First-principles data

| crystal | symmetry | system | theory | remark | result |
|---|---|---|---|---|---|
| wurtzite aluminum nitride | P6_3mc | Pb_{Al} defect, q = +1, defect density 1×10²⁰ cm⁻³, without phonon-carrier scattering, orientational average | PBEsol (partly with r²SCAN force constants) + T-matrix and Boltzmann transport | the same calculation in r2SCAN missed its lab check on dopants that give free carriers; from a small supercell, whose images affect the defect strongly | lattice thermal conductivity at 300 K with defect scattering from the mass difference only 110 W/(m·K) |
| borophosphosilicate glass with three B and two P to 14 Si (modelled as Si28B6P4O75) | - | one CO2 molecule, at one cell's bottleneck, in a ring of 5 Si, 1 B, 1 P and 7 O atoms, centred 2.19 Å from the nearest atom of the undisturbed glass, closest contact O to B 2.41 Å | rev-vdW-DF2 on r²SCAN+rVV10 geometries | not checked against measurements; the glass is a bond-switching model | permeation activation energy EP (maximum along the most favorable pathway through the glass, measured from the free gas) 0.64 eV; diffusion barrier (highest point on the lowest-barrier path through the glass, relative to the lowest-energy site) 1.01 eV |
| gaseous ReBr5 | - | name: rhenium pentabromide | ωB97M-V//ωB97X-D3(BJ) | not checked against measurements; far from the other functionals | ionisation energy (vertical) 9.22 eV; AIE 9.18 eV; adiabatic electron affinity 4.09 eV; vertical detachment energy of the anion 4.59 eV |
| am-InGaZnO4 | - | O atom (neighbours Ga at 1.87 Å (which has 4 O), In at 2.12 Å (4 O), In at 2.13 Å (5 O); 2.5 Å from the defect) at an O vacancy (charge +1; the missing O was bonded to 3 In and 1 Zn; nearest metals In at 1.8 Å, Zn at 1.9 Å, In at 2.5 Å, In at 2.6 Å and Ga at 3.5 Å) | r2SCAN | not checked against measurements; a learned potential made the glass; this form is never the stable one in HSE06 | contact hyperfine parameter for O-17 -50.2 MHz; ¹⁷O hyperfine principal value (smallest in magnitude) -37.1 MHz; intermediate-magnitude principal value of the ¹⁷O hyperfine tensor -37.8 MHz; largest-magnitude principal value of the ¹⁷O hyperfine tensor -75.9 MHz |
| gas-phase dissociative ionization e⁻ + Ga(Me-amd) → Ga⁺ + Me-amd + 2 e⁻ | - | Me-amd: N,N'-dimethylacetamidinato | B2GP-PLYP-D3(BJ)//ωB97X-D3(BJ) | not checked against measurements | thermodynamic threshold (T = 0 K) 9.77 eV |
| α-cristobalite SiO2(101) with 4.9 Q³ silanols/nm² | - | C atom (in C2H6Al; bonded to 3 H and Al; one of 2 alike) of the adsorbed product of the step O-SiMe3* + AlMe3 → O-AlMe2* + SiMe4 (earlier: SiMe3(NMe2) binds at O-H and loses NMe2 as HNMe2), coverage 0.61 × 10¹⁴ cm⁻² | PBEsol ΔSCF on r²SCAN+rVV10 geometries | not checked against measurements; the product may have lower forms | C 1s BE shift from the vapor-phase AlMe3 value for C with bonds to 3 H and Al -0.38 eV |
| IrF4 on the Si-terminated IrSi(011) surface (axes b < a < c) | - | - | detailed balance with unit sticking on r²SCAN+rVV10//rev-vdW-DF2 | the same calculation in rev-vdW-DF2 missed its lab check on binding energies; some starts fell apart, so it may be short-lived | log10 of the rate constant for desorption in s⁻¹ at 200 °C -34.7; log10 of the rate constant for desorption in s⁻¹ at 300 °C -25.7; log10 of the rate constant for desorption in s⁻¹ at 400 °C -19.4 |
| indium phosphide | F-43m | under (111)[11-2] shear, all other stress components relaxed | r2SCAN | - | strain normal to the shear plane at 21% shear strain -0.4 %; strain normal to the shear plane at 24.5% shear strain -0.6 %; strain normal to the shear plane at 28% shear strain -0.9 %; strain normal to the shear plane at 31.5% shear strain -1.3 %; strain normal to the shear plane at 35% shear strain -1.7 %; strain normal to the shear plane at 38.5% shear strain -2.1 % |